Q: What does r2SCAN give for a metal with a share of the trapped electrons at an O vacancy (charge 0) in amorphous InGaZnO_x (In/Ga/Zn molar ratio 2/1/3) (remark: such values missed their lab check; a learned potential made the glass; some sites may ionize in a larger cell; some sites include a lasting rearrangement of the glass)?
A: The ⁶⁷Zn QCC magnitude (C_Q), avg. of 7 sites where the metal is Zn is 23.7 MHz, the minimum magnitude of the ⁶⁷Zn quadrupolar coupling constant C_Q over 7 sites where that atom is Zn is 8.4 MHz, the max abs(C_Q) of ⁶⁷Zn over 7 sites where the atom is Zn is 44.4 MHz and the SD (1σ) of abs(C_Q) for ⁶⁷Zn over 7 Zn sites is 12.5 MHz.

Q: What does LAK on r²SCAN geometries give for the metal atom (of those within 4 Å) whose 1s level changes most at interstitial H (charge +1) in amorphous InGaZnO_x (In/Ga/Zn molar ratio 2/2/1) (remark: such values missed their lab check; a learned potential made the glass; some sites include a lasting rearrangement of the glass)?
A: The ⁶⁷Zn QCC magnitude (C_Q), avg. of 11 sites where the metal is Zn is 24.4 MHz, the minimum magnitude of the ⁶⁷Zn quadrupolar coupling constant C_Q over 11 sites where that atom is Zn is 12.9 MHz, the max abs(C_Q) of ⁶⁷Zn over 11 sites where the atom is Zn is 35.2 MHz and the SD (1σ) of abs(C_Q) for ⁶⁷Zn over 11 Zn sites is 6.6 MHz.

Q: What does HSE06 on r²SCAN geometries give for the metal atom (of those within 4 Å) whose 1s level changes most at interstitial H (charge +1) in non-crystalline InGaZnO4 formed by cooling at 3 kelvin per picosecond (remark: such values missed their lab check; a learned potential made the glass; most sites include a lasting rearrangement of the glass)?
A: The ⁶⁷Zn QCC magnitude (C_Q), avg. of 7 sites where the metal is Zn is 26.0 MHz, the minimum magnitude of the ⁶⁷Zn quadrupolar coupling constant C_Q over 7 sites where that atom is Zn is 17.3 MHz, the max abs(C_Q) of ⁶⁷Zn over 7 sites where the atom is Zn is 44.2 MHz and the SD (1σ) of abs(C_Q) for ⁶⁷Zn over 7 Zn sites is 8.8 MHz.

Task: estimate the LAK on r²SCAN geometries result for the nearest metal to an H on metal at an O vacancy holding one H (charge -1; with two electrons trapped on metals) in amorphous InGaZnO_x (In/Ga/Zn molar ratio 1/2/1) (remark: such values missed their lab check; a learned potential made the glass; some sites may ionize in a larger cell; some sites include a lasting rearrangement of the glass; most sites are probably less stable than at charge +1).
Answer: ⁶⁷Zn QCC magnitude (C_Q), avg. of 9 sites where the metal is Zn 18.3 MHz, minimum magnitude of the ⁶⁷Zn quadrupolar coupling constant C_Q over 9 sites where that atom is Zn 8.1 MHz, max abs(C_Q) of ⁶⁷Zn over 9 sites where the atom is Zn 27.6 MHz, SD (1σ) of abs(C_Q) for ⁶⁷Zn over 9 Zn sites 6.3 MHz, mean abs(C_Q) of ⁶⁷Zn over 5 sites coordinated by 3 O and 1 H 18.8 MHz and mean abs(C_Q) of ⁶⁷Zn over 4 sites coordinated by 4 O and 1 H 17.6 MHz